DFT results

Calculations on Pd (001)/Si2N2O (110) with r2SCAN+rVV10 with HSE06 band edges yield an electron barrier of 4.44 eV.
When Pd on ZnO is measured, the Schottky barrier for electrons is 0.68 eV (300 K, n-type). Calculations on the ZnO (10-10)/Pd interface with r2SCAN with HSE06 band edges (remark: this method failed its lab check) yield an electron barrier of 0.62 eV and a hole barrier of 1.88 eV.
With r2SCAN+rVV10 with HSE06 band edges, we obtain for the YB12 (100)/BiGaO3 (001) contact (remark: this method failed a lab check: a barrier's change between two metals on one substrate) an electron barrier of 1.16 eV and a hole barrier of 1.78 eV.
Calculations on the AlN (0001)/Cu2Sb interface with r2SCAN with HSE06 band edges (remark: this method failed its lab check) yield an electron barrier of 2.01 eV and a hole barrier of 3.60 eV.
With r2SCAN+rVV10 with HSE06 band edges, we obtain for the YIr2 (111)/Ta2O5 (110) contact (remark: this method failed a lab check: a barrier's change between two metals on one substrate) an electron barrier of 0.69 eV and a hole barrier of 4.00 eV.
Calculations on the NbC (100)/single-layer WS2 junction with r2SCAN+rVV10 with HSE06 band edges (remark: this method failed a lab check: a barrier's change between two contacts, against spectra) yield an electron barrier of 0.217 eV and a hole barrier of 1.849 eV.
With r2SCAN with hybrid band edges, we obtain for amorphous Sr0.9Al0.1O1.05 on InP (remark: a learned potential made the glass; this method failed its lab check) an electron barrier of 1.925 eV and a hole barrier of 1.256 eV.
With r2SCAN, we obtain for Pt(001) contact on GaAs(001) with As replaced by C at the interface (sheet concentration of 1.56×10¹⁴ atoms/cm²) (remark: an idealized interface; this method failed its lab check on Si and Ge) an electron barrier of 0.74 eV and a hole barrier of 0.22 eV.
Calculations on Si0.8Sc0.2O1.9 on a 4H-SiC substrate with r2SCAN with hybrid band edges (remark: a learned potential made the glass; this method failed a lab check: barrier for electrons) yield an electron barrier of 2.886 eV.
Calculations on Ge0.7Ti0.3O2 on a 4H-SiC substrate with r2SCAN with hybrid band edges (remark: a learned potential made the glass; this method failed a lab check: barrier for electrons) yield an electron barrier of 0.649 eV.
Calculations on Pmmn Cu3Ge(001) on P4/nmm ThOS(001) with r2SCAN+rVV10 with HSE06 band edges (remark: this method failed a lab check: a barrier's change between two metals on one substrate) yield an electron barrier of -0.22 eV and a hole barrier of 2.07 eV.
Calculations on Ti2AlC on 6H-SiC(000-1) with r2SCAN with HSE06 band edges (remark: this method failed its lab check) yield an electron barrier of 0.40 eV and a hole barrier of 2.50 eV.
Calculations on the Cu3Al (001)/WO3 (001) contact with r2SCAN+rVV10 with HSE06 band edges (remark: this method failed a lab check: a barrier's change between two metals on one substrate) yield an electron barrier of -0.84 eV and a hole barrier of 2.51 eV.
Calculations on interfacial Zr_Pt in PtSi(001)/Si(001) (sheet concentration of 0.84×10¹⁴ atoms/cm²) with HSE06 (remark: an idealized interface; the same calculation in r2SCAN failed its lab check) yield an electron barrier of 0.86 eV and a hole barrier of 0.29 eV.
With r2SCAN, we obtain for Hf impurity at the Ti site of the TiSi(101)/Si(001) heterointerface (sheet concentration of 1.69×10¹⁴ atoms/cm²) (remark: an idealized interface; this method failed its lab check) an electron barrier of 0.43 eV and a hole barrier of 0.35 eV.
With r2SCAN+rVV10 with HSE06 band edges, we obtain for Pd (001)/YOF (0001) an electron barrier of 3.59 eV.
Calculations on the GaN (10-10)/NiZn interface with r2SCAN with HSE06 band edges (remark: this method failed its lab check) yield an electron barrier of 1.13 eV and a hole barrier of 2.02 eV.
Calculations on Pm-3m NdHg(100) on R-3m YOF(0001) with r2SCAN+rVV10 with HSE06 band edges (remark: this method failed a lab check: a barrier's change between two metals on one substrate; 4f levels left out) yield an electron barrier of 1.20 eV and a hole barrier of 5.46 eV.
Calculations on the O-terminated diamond (110)/LaGa2 interface with r2SCAN with HSE06 band edges (remark: this method failed its lab check) yield an electron barrier of 3.71 eV and a hole barrier of 1.58 eV.
With r2SCAN+rVV10 with HSE06 band edges, we obtain for Be (0001)/MgO (110) an electron barrier of 2.76 eV.
Calculations on C_Ge or C_Si substitutional defect at the C49-TiSi2(010)/Si0.5Ge0.5(001) interface (sheet concentration of 1.62×10¹⁴ atoms/cm²) with HSE06 (remark: another sort of site lies lower; a lone dopant may differ; an idealized interface; the same calculation in r2SCAN failed its lab check) yield an electron barrier of 0.51 eV and a hole barrier of 0.42 eV.
Calculations on the NbAs (101)/HgCdTe2 (001) [zincblende (100)] contact with r2SCAN+rVV10 with HSE06 band edges (remark: this method failed a lab check: a barrier's change between two metals on one substrate) yield an electron barrier of -0.02 eV and a hole barrier of 0.45 eV.
Calculations on the PtAl (100)/AlP (100) contact with r2SCAN+rVV10 with HSE06 band edges (remark: this method failed a lab check: a barrier's change between two metals on one substrate) yield an electron barrier of 1.01 eV and a hole barrier of 1.25 eV.
Calculations on the TaN (10-10) [P-62m]/hexagonal Si3N4 (10-10) contact with r2SCAN+rVV10 with HSE06 band edges (remark: this method failed a lab check: a barrier's change between two metals on one substrate) yield an electron barrier of 2.77 eV and a hole barrier of 3.02 eV.
With r2SCAN+rVV10 with HSE06 band edges, we obtain for the Mo (111)/single-layer GeS junction (remark: the sheet didn't stay whole; this method failed a lab check: a barrier's change between two contacts, against spectra) an electron barrier of 1.342 eV and a hole barrier of 1.058 eV.
With r2SCAN+rVV10 with HSE06 band edges, we obtain for the Ca2N/single-layer PtSe2 junction (remark: the sheet didn't stay whole; this method failed a lab check: a barrier's change between two contacts, against spectra) an electron barrier of 0.83 eV and a hole barrier of 0.911 eV.
With r2SCAN+rVV10 with HSE06 band edges, we obtain for the PdSi (011)/Rh2O3 (010) contact (remark: this method failed a lab check: a barrier's change between two metals on one substrate) an electron barrier of 1.01 eV and a hole barrier of 1.55 eV.
Calculations on the GaN (000-1)/HfN interface with r2SCAN with HSE06 band edges (remark: this method failed its lab check) yield an electron barrier of 1.05 eV and a hole barrier of 2.10 eV.
With r2SCAN+rVV10 with HSE06 band edges, we obtain for the WSi2 (001)/CaSO4 (010) contact (remark: this method failed a lab check: a barrier's change between two metals on one substrate) an electron barrier of 3.07 eV and a hole barrier of 5.15 eV.
Calculations on P63/mmc Ti2AlN(0001) on P-3m1 Pr2O3(0001) with r2SCAN+rVV10 with HSE06 band edges (remark: this method failed a lab check: a barrier's change between two metals on one substrate; 4f levels left out) yield an electron barrier of 0.72 eV and a hole barrier of 4.48 eV.
Calculations on Ag(110) contact on GaAs(110) with Ga replaced by Mg at the interface (sheet concentration of 2.2×10¹⁴ atoms/cm²) with r2SCAN (remark: an idealized interface; this method failed its lab check on Si and Ge) yield an electron barrier of 0.72 eV and a hole barrier of 0.24 eV.
With r2SCAN with HSE06 band edges, we obtain for IrSn on 3C-SiC(110) (remark: this method failed its lab check) an electron barrier of 0.82 eV and a hole barrier of 1.40 eV.